Simulation summary

* ErSeI (Pmmn, No. 59): r2SCAN+rVV10 max. phonon frequency 229 cm-1, highest zone-center longitudinal optical phonon frequency 229 cm-1, average phonon wavenumber 109 cm-1, Debye temperature from the first moment of the phonon density of states 209 K, maximum phonon gap 0 cm-1, zero-point energy 20.3 meV atom⁻¹
* Mg2InSbO6 (R3): r2SCAN max. phonon frequency 729 cm-1, highest zone-center longitudinal optical phonon frequency 729 cm-1, average phonon wavenumber 384 cm-1, Debye temperature from the first moment of the phonon density of states 737 K, maximum phonon gap 36 cm-1, zero-point energy 71.4 meV atom⁻¹
* CoSn(BO$_3$)$_2$ (R$\bar{3}$, No. 148): r2SCAN+U max. phonon frequency 1383 cm-1, highest zone-center longitudinal optical phonon frequency 1383 cm-1, average phonon wavenumber 541 cm-1, Debye temperature from the first moment of the phonon density of states 1037 K, maximum phonon gap 280 cm-1, zero-point energy 100.6 meV atom⁻¹
* Nb$_2$O$_2$F$_3$ (C2/c, No. 15): r2SCAN max. phonon frequency 759 cm-1, average phonon wavenumber 323 cm-1, Debye temperature from the first moment of the phonon density of states 619 K, zero-point energy 60.0 meV atom⁻¹, constant-volume specific heat (Cv, 298 K) 0.511 kJ/(kg K)
* Ba2CdB6O12 (R-3): r2SCAN max. phonon frequency 1537 cm-1, average phonon wavenumber 569 cm-1, Debye temperature from the first moment of the phonon density of states 1092 K, maximum phonon gap 183 cm-1, zero-point energy 105.8 meV atom⁻¹, constant-volume specific heat (Cv, 298 K) 0.490 kJ/(kg K)
* Na2HoWO4(PO4) (Ibca): r2SCAN max. phonon frequency 1156 cm-1
* Gd3SbO7 (Cmcm): r2SCAN max. phonon frequency 770 cm-1, average phonon wavenumber 324 cm-1, Debye temperature from the first moment of the phonon density of states 622 K, maximum phonon gap 7 cm-1, zero-point energy 60.3 meV atom⁻¹, constant-volume specific heat (Cv, 298 K) 0.309 kJ/(kg K)
* Na$_2$CuSbS$_3$ (P2$_1$/c, No. 14): r2SCAN max. phonon frequency 361 cm-1, highest zone-center longitudinal optical phonon frequency 361 cm-1, average phonon wavenumber 166 cm-1, Debye temperature from the first moment of the phonon density of states 319 K, maximum phonon gap 45 cm-1, zero-point energy 30.9 meV atom⁻¹
* monoclinic K$_3$Co(CN)$_6$: r2SCAN max. phonon frequency 2209 cm-1
* C6H8MnO4 (C2/c): r2SCAN+rVV10 max. phonon frequency 3102 cm-1, average phonon wavenumber 1086 cm-1, Debye temperature from the first moment of the phonon density of states 2083 K, maximum phonon gap 1394 cm-1, zero-point energy 201.9 meV atom⁻¹, constant-volume specific heat (Cv, 298 K) 0.967 kJ/(kg K)
* ZnGaCrO4 (Imma): r2SCAN+U max. phonon frequency 702 cm-1, average phonon wavenumber 387 cm-1, Debye temperature from the first moment of the phonon density of states 743 K, maximum phonon gap 0 cm-1, zero-point energy 72.0 meV atom⁻¹, constant-volume specific heat (Cv, 298 K) 0.513 kJ/(kg K)
* Tb$_2$CuGe$_4$O$_{12}$ (P$\bar{1}$, No. 2): r2SCAN max. phonon frequency 899 cm-1, highest zone-center longitudinal optical phonon frequency 896 cm-1, average phonon wavenumber 384 cm-1, Debye temperature from the first moment of the phonon density of states 737 K, maximum phonon gap 158 cm-1, zero-point energy 71.4 meV atom⁻¹
* Mg3Ta2O8 (Cmce): r2SCAN max. phonon frequency 892 cm-1, highest zone-center longitudinal optical phonon frequency 892 cm-1, average phonon wavenumber 390 cm-1, Debye temperature from the first moment of the phonon density of states 748 K, maximum phonon gap 135 cm-1, zero-point energy 72.5 meV atom⁻¹
* CuAl (C2/m, No. 12): r2SCAN max. phonon frequency 387 cm-1, average phonon wavenumber 208 cm-1, Debye temperature from the first moment of the phonon density of states 399 K, maximum phonon gap 0 cm-1, zero-point energy 38.7 meV atom⁻¹, constant-volume specific heat (Cv, 298 K) 0.501 kJ/(kg K)
* Ca$_2$BiMnO$_6$ (Cmc2$_1$, No. 36): r2SCAN+U max. phonon frequency 839 cm-1, highest zone-center longitudinal optical phonon frequency 838 cm-1, average phonon wavenumber 329 cm-1, Debye temperature from the first moment of the phonon density of states 632 K, maximum phonon gap 160 cm-1, zero-point energy 61.3 meV atom⁻¹
* Mn2Ga2S5 (P-3m1): r2SCAN+rVV10 max. phonon frequency 449 cm-1, average phonon wavenumber 208 cm-1, Debye temperature from the first moment of the phonon density of states 399 K, maximum phonon gap 58 cm-1, zero-point energy 38.7 meV atom⁻¹, constant-volume specific heat (Cv, 298 K) 0.496 kJ/(kg K)